## AlN, Zr–Zr complex (Zr$_{\mathrm{Al}}$–Zr$_{\mathrm{Al}}$), charge -1, spin 1/2, about Cs symmetry, nucleus: N with 3 Al at 1.83 to 1.87 Å and 1 Zr at 2.12 Å, 2.12 Å from the atom with the most spin, mean of 2 alike
r²SCAN on HSE06 geometries results
remark: in a test radical the isotropic part was over 25% off the all-electron value
isotropic hyperfine parameter A$_{iso}$ of ¹⁴N: 2.56 MHz
¹⁴N dipolar HFCC A$_{dip}$ (A∥ = A$_{iso}$ + 2A_dip): 1.18 MHz

## BN (F-43m), O on N's site next to a vacancy of B, charge +1, spin 3/2, about C3v symmetry, nucleus: N with 4 B at 1.57 Å, 2.41 Å from the atom with the most spin, mean of 3 alike
HSE06 results
remark: a state with opposed spins is lower; not HSE06's ground state
isotropic hyperfine parameter A$_{iso}$ of ¹⁴N: 2.82 MHz
¹⁴N dipolar HFCC A$_{dip}$ (A∥ = A$_{iso}$ + 2A_dip): 1.24 MHz
¹⁴N nuclear quadrupole coupling constant: 0.42 MHz
asymmetry parameter η: 0.09
Voronoi atomic spin population ρ: 0.057 electrons
s contribution to the site's PAW-sphere spin magnetisation: 0.004 electrons

## wurtzite GaN (P63mc), Sc on Ga's site next to a vacancy of N, charge +2, spin 1/2, about Cs symmetry, nucleus: N with 4 Ga at 1.90 to 1.98 Å, 3.73 Å from the atom with the most spin, mean of 4 alike
r²SCAN on HSE06 geometries results
remark: in a test radical the isotropic part was over 25% off the all-electron value
isotropic hyperfine parameter A$_{iso}$ of ¹⁴N: 7.02 MHz
¹⁴N dipolar HFCC A$_{dip}$ (A∥ = A$_{iso}$ + 2A_dip): 1.91 MHz

## beta-Si$_{3}$N$_{4}$ (P6$_{3}$/m), Hf–Si complex (Hf$_{\mathrm{Si}}$–Si$_{\mathrm{N}}$), charge -2, spin 1/2, on the N site with 3 Si at a mean 1.74 Å, about C1 symmetry, nucleus: N with 3 Si at 1.74 to 1.75 Å, 2.79 Å from the atom with the most spin
r²SCAN on HSE06 geometries results
remark: in a test radical the isotropic part was over 25% off the all-electron value
isotropic hyperfine parameter A$_{iso}$ of ¹⁴N: 12.5 MHz
¹⁴N dipolar HFCC A$_{dip}$ (A∥ = A$_{iso}$ + 2A_dip): 2.21 MHz